First-principles data

Q: What does GGA-PBEsol give for Zr4P3Te2 [#166]?
A: The formation energy per atom is -1.29 eV atom⁻¹.

Q: What does r²SCAN give for PtZnSi [#62]?
A: The formation energy per atom is -0.30 eV atom⁻¹.

Q: What does r2SCAN+rVV10 give for LiSCN [#62]?
A: The formation energy per atom is -0.46 eV atom⁻¹.

Q: What does r²SCAN give for ordered Ga0.5Al0.5 [#194]?
A: The formation energy per atom is 0.10 eV atom⁻¹.